Simulation summary

With r²SCAN+SOC, we obtain for a (001)-oriented surface of La₂WN₄ (Fddd) (6.6 Å film) a calculated E_g^dir of 1.657 eV.